Formula & Space group & Case & Theory & Theoretical smallest direct gap [eV] \\
\hline
C20H14F4O4 & No. 2 & pressure: 0.5 GPa & r²SCAN+D3(BJ) & 2.581 \\
trirutile Li2TiF6 & - & - & HSE12 & 7.347 \\